formula  space group  case  theory  average nearest-neighbor distance ⟨d_NN⟩ [angstrom]  slab thickness d between the centres of the outermost atoms [angstrom]  shortest nearest-neighbor distance [angstrom]
Sr3Bi2  R-3c  (10-11) slab, slab thickness = 10.4 Å  DFT-HSE06  3.248  7.682  3.174